DFT results

formula	system	functional	remark	result
La₂Si₂O₇ (amorphous)	reaction La-O + NH3 → La-NH2 + H-O of one molecule with one La-O bond, lanthanum–oxygen bond of 2.64 Å taken as representative, attacked lanthanum with 8 O neighbours, leaving oxygen bonded to 1 Si and 3 La at 94°, 98° and 113° to the bond, in the product	r2SCAN+rVV10	a learned potential made the glass; other bonds change too; the attacked bond doesn't fully break	Bader charge of the attacked La 2.21 e; Bader charge of the leaving O -1.52 e; Bader charge of the molecule's N -1.45 e; Bader charge of the transferred H 0.66 e
amorphous La2Hf2O7	reaction La-O + NH3 → La-NH2 + H-O of one molecule with one La-O bond, at one 2.41 Å bond picked for a low transition state and for a low product, with the attacked La bonded to 6 O, and the leaving O to 1 Hf and 2 La at angles of 86° and 117° to the bond, before the molecule comes	r2SCAN+rVV10	a learned potential made the glass	Bader charge of the attacked La 2.13 e; Bader charge of the leaving O -1.35 e